We ran PET-OMAD-S (machine-learned potential) on In₄Ga₂P₃As₃ (space group P3m1, trigonal) and found that its stiffness matrix element C44 is 25.61 GPa, its Poisson's ratio (Voigt–Reuss–Hill average) is 0.293, its Vickers hardness predicted by an empirical model is 4.460 GPa, its longitudinal sound velocity vl (polycrystalline) is 4.458 km s⁻¹, its polycrystalline transverse sound velocity is 2.413 km s⁻¹ and its elastic-constant Debye temperature TD is 274.2 K. We ran TM on Ag2FeSiS4 (space group Fmm2) (remark: doubtful) and found that its hole effective mass (harmonic mean over directions) is 4.147 m_0. We ran DD-r2SCANH+SOC on Zn₂Ga₂O₅ (space group R3m, rhombohedral) (+1.5% equibiaxial strain in (101̄0)) and found that its computed minimum vertical band gap is 3.861 eV. We ran HSE06 on MgSiN₂ (magnesium silicon nitride) (space group R3̄m, rhombohedral) and found that its volume per atom is 13.2 Å^3/atom. We ran LDA on NaRhF₆ (space group R3̄, rhombohedral) and found that its net magnetization is 0.25 Bohr magnetons per atom. We ran r2SCANh on wurtzite-derived Mg₂SbN₃ (space group Cmc2₁, orthorhombic) (under uniaxial strain of -1.6% in the [001] direction) and found that its computed bandgap is 2.63 eV. When rock salt magnesium selenide (space group Fm3̄m, cubic) (-2.25% axial strain along [111] at fixed cross-section) is calculated with PBEsol+D3, the computed minimum vertical band gap is 2.631 eV. In the lab, unstrained MgSe (zinc blende, F-43m) shows a band gap of 4.05 eV (300 K). We ran r²SCAN on ScPbIO₆ (space group P312, trigonal) and found that its frequency of the lowest Γ-point optical mode (negative values denote imaginary frequencies) is 73.14 cm^-1.